Q: What does r2SCAN+rVV10 give for nickel-site cobalt (Co_Ni) in NiTiP (space group Pnma, #62) (1 of 8 replaced) (remark: doubtful: it includes the strain energy of another functional's geometry)?
A: The substitutional energy is 0.0 eV.